DFT results

amorphous multicomponent oxide with In, Ga and Zn cations in a mole ratio of 5:1:6, O atom (neighbours Zn at 2.00 Å (which has 4 O), Zn at 2.06 Å (5 O), Zn at 2.06 Å (4 O), In at 2.14 Å (5 O); 3.92 Å from the defect) at an O vacancy holding one H (charge +1; as H on metal; the missing O was bonded to 1 In and 2 Zn; nearest metals Zn at 1.9 Å, Zn at 2.0 Å, In at 2.3 Å, Zn at 2.8 Å and Zn at 3.1 Å); DFT (r2SCAN) (remark: such values missed their lab check; a learned potential made the glass; includes a lasting rearrangement of the glass); ¹⁷O NMR quadrupolar coupling parameter C_Q 3.71 MHz; EFG asymmetry parameter η 0.79
AlInP2 (P-4m2), Ag_Al defect; r2SCAN with HSE06 band edges + a polaron self-interaction correction (remark: may be too deep; less sure for a partly filled d or f shell; a charge may not be stable); (2-/-) charge transition level above the VBM 1.15 eV; (2-/-) charge transition level below the CBM 1.12 eV